Calculated properties

With r2SCAN, we obtain for Tl₃NbS₄ (I-43m, #217) a max(⟨m_e*⟩, ⟨m_h*⟩) of 1.92 mₑ.